Calculated properties

crystal & space group & system & theory & γ$_{surf}$ [J m⁻²] \\
\hline
(110)-oriented BaBiHgRb surface & F$\bar{4}$3m & 8.9 Å film & HSE06 & 0.3 \\